First-principles data

| crystal | space group | functional | remark | formation energy [eV atom⁻¹] |
|---|---|---|---|---|
| Cu4HgS3Se2 | Cm | PBEsol | - | -0.14 |
| ZnSnO2 | P4mm | MACE-MPA-0 (machine-learned potential) | doubtful: it includes the strain energy of another functional's geometry | -1.30 |
| ZnPbSSe | R3m | PBEsol | - | -0.47 |
| AlGa2InO6 | R3 | MACE-MPA-0+D3(BJ) (machine-learned potential) | - | -2.28 |
| Ti2N2O | Cmc2_1 | PBEsol | - | -1.90 |
| Lu2VAl8 | P4/mmm | PBE | - | -0.26 |
| BiVO4 | Cmmm | revPBE | - | -1.49 |
| Hf4C3N | Pm-3m | PET-MAD-S 1.6 (machine-learned potential) | - | -1.38 |
| Zr3CaBa2O9 | P-3m1 | SCAN | doubtful: it includes the strain energy of another functional's geometry | -3.62 |
| Bi4Sb2STe8 | C2/m | PET-MAD-S 1.6 (machine-learned potential) | doubtful: it includes the strain energy of another functional's geometry | -0.25 |
| SiZrCN | P4/mmm | AM05 | - | -0.41 |
| Al2InYO6 | R32 | PBE | - | -2.74 |
| SnHfO4 | Pnc2 | PBEsol | - | -2.67 |
| V3HfSe8 | P1 | MACE-MPA-0 (machine-learned potential) | - | -0.64 |
| ZnCdMg2S4 | P4mm | PBEsol | - | -1.00 |
| CoAg3 | Pmmm | PBEsol | - | 0.31 |